DFT results

Li6AsF3 in P4/nmm
functional: r²SCAN
ρ: 2.40 g/cm³
formation energy ΔEcp relative to the most competing phases: 117 meV atom⁻¹
cohesive energy of the solid: 3.61 eV atom⁻¹

LiLaBi₂ in P4/nmm
functional: GGA-PBE
ρ: 8.18 g/cm³
formation energy ΔEcp relative to the most competing phases: -20 meV atom⁻¹
cohesive energy of the solid: 3.49 eV atom⁻¹
density of states at the Fermi energy: 0.38 per eV per atom